{"formula": "AlIn4PSb4", "sg": "No. 160", "xc": "r²SCAN", "volume [Å³ per atom]": 32.1}